DFT results

hybrid DFT (HSE06) predicts that Sc4PdNi3 (R-3m) has a density of states within about 0.2 eV of the Fermi energy of 0.491 states/eV per atom. PBEsol+DMFT gives YCr2Si2 (I4/mmm) a largest long-lived d-shell local moment in the paramagnetic state of 1.323 Bohr magnetons, a maximum instantaneous local moment of a d shell of 2.383 Bohr magnetons and a m*/m_band of 2.552. PET-OMat-S (machine-learned potential) gives RbCrSe2O8 (P-3, no. 147) a C44 of 16.25 GPa, a Poisson's ratio from the Hill-averaged bulk and shear moduli of 0.192, a polycrystalline longitudinal sound velocity of 3.699 km/s, a transverse wave speed c_T in a polycrystalline solid of 2.284 km/s and a θ_D^el of 295.1 K. HSE06+D3(BJ) gives C9H8INO2S (P-1) (at 1.5 GPa) a min. optical phonon freq. at Γ (imag. as negative) of 44.25 cm^-1.